{"formula": "otherwise H-passivated (110) surface of Ge", "case": "band of the Ge-Si stretch of SiH3 bonded to Ge (one mode per cell) at the reacting site after the step SiH4(g) → SiH3* + H* (at two bonded surface atoms (bare Ge and bare Ge)), cell area 1.4 nm²", "xc": "r2SCAN+rVV10", "remark": "not checked against measurements; this method's intensities are noisy on Si and Ge, and weak ones by twofold or more; the product may have lower forms", "out-of-plane IR intensity per cell [km/mol]": 0.0}
{"formula": "Si(001)-2×1 with adsorbed H on all spectator sites", "case": "band of the scissor of GeH2 bonded to two Si (one mode per cell) at the reacting site before the step Cl* + H* → HCl(g) (with one atom from each of two neighbouring top atoms that aren't dimerised (SiH-Cl and GeH-H); each site atom also has an outer H), cell area 2.4 nm²", "xc": "DFT (PBEsol)", "remark": "not checked against measurements", "out-of-plane IR intensity per cell [km/mol]": 12}
{"formula": "β-Si3N4(0001) with 6.0 Si-H and 6.0 NH per nm²", "case": "band of the antisymmetric Si-N stretch of NH bonded to two Si (mixed with the bend of SiH bonded to three N; bend of NH bonded to two Si; 9 modes per cell), cell area 1.5 nm²", "xc": "DFT (PBEsol)", "remark": "not checked against measurements", "out-of-plane IR intensity per cell [km/mol]": 21}
{"formula": "hydroxylated monoclinic HfO2(-111), with 2.3 terminal OH and 2.3 bridging OH per nm²", "case": "band of the bend of OH bonded to two Hf (the 3rd highest in wavenumber of 3 such; one mode per cell) at the reacting site after the step O-H* + MoO2Cl2 → O-MoO2Cl* + HCl, 1.3 nm² cell", "xc": "DFT (PBEsol)", "remark": "not checked against measurements; the product may have lower forms", "out-of-plane IR intensity per cell [km/mol]": 12}
{"formula": "α-cristobalite SiO2(101) slab bearing 4.9 single silanols (≡Si-OH) per square nanometer of surface", "case": "band of the O-H stretch of OH bonded to Si (2 modes per cell) at the reacting site before the step O-H* + SiMe2(NMe2)2 → O-SiMe(NMe2)2* + CH4, cell area 1.6 nm²", "xc": "DFT (PBEsol)", "remark": "not checked against measurements; rough, from few k-points", "per-cell infrared absorption intensity summed over x and y in the surface plane [km/mol]": 790}
{"formula": "hydroxylated α-Al2O3(0001) slab bearing 15.3 bridging OH per square nanometer of surface", "case": "band of the twist of SiH2 bonded to Cl and O (mixed with the bend of OH bonded to two Al; one mode per cell) at the reacting site after the step O-H* + SiH2Cl2 → O-SiH2Cl* + HCl, cell area 1.4 nm²", "xc": "DFT (PBEsol)", "remark": "not checked against measurements; the product may have lower forms; rough, from few k-points", "per-cell infrared absorption intensity summed over x and y in the surface plane [km/mol]": 100}
{"formula": "clean Ru(0001)", "case": "band of the bend of NH bonded to N and two Ru (the lower in wavenumber of 2 such; one mode per cell) at the reacting site after the step N2H4 → NHNH2* + H* (N2H4 dissociates at a bond to H), cell area 1.0 nm²", "xc": "r2SCAN+rVV10", "remark": "not checked against measurements; the product may have lower forms", "out-of-plane IR intensity per cell [km/mol]": 0.0}
{"formula": "hydroxyl-terminated hexagonal La2O3(0001) with a surface OH density of 10.0 nm⁻²", "case": "band of the bend of OH bonded to three La (mixed with the skeletal bend at OH bonded to three La; antisymmetric La-O stretch of OH bonded to three La; the 6th highest in wavenumber of 6 such; 10 modes per cell), cell area 1.2 nm²", "xc": "r2SCAN+rVV10", "remark": "not checked against measurements; one of several forms of this termination; less sure, as it couples to atoms that were held", "out-of-plane IR intensity per cell [km/mol]": 44}
{"formula": "fluorinated wurtzite ZnO(10-10), with 11.9 F per nm²", "case": "band of the Zn-F stretch of F bonded to two Zn (mixed with the antisymmetric Zn-F stretch of F bonded to two Zn; antisymmetric Zn-F stretch of F bonded to three Zn; one mode per cell), cell area 1.3 nm²", "xc": "DFT (PBEsol)", "remark": "not checked against measurements", "out-of-plane IR intensity per cell [km/mol]": 0.0}
{"formula": "AlN(10-10), with one NH2 on each top Al and one H on each top N", "case": "band of the C-H stretch of CH3 bonded to N (the highest in wavenumber of 3 such; 3 modes per cell) at the reacting site after the step N-H* + Hf(NMe2)4 → N-Hf(NMe2)3* + HNMe2, 0.9 nm² cell", "xc": "r2SCAN+rVV10", "remark": "not checked against measurements; noisy force constants; the product may have lower forms", "out-of-plane IR intensity per cell [km/mol]": 3.4}